First-principles data

Crystal; Symmetry; Theory; Result
LaPtPO; P4/nmm; DFT (r2SCAN); "wavelength of the dip in R(λ) 630 nm; reflectivity at the dip wavelength 12 %"
SrScPt; P4/nmm; DFT (r2SCAN); "nearest-neighbour bond length d(Sc–Pt) 2.72 Å; nearest-neighbour bond length d(Sr–Pt) 3.46 Å"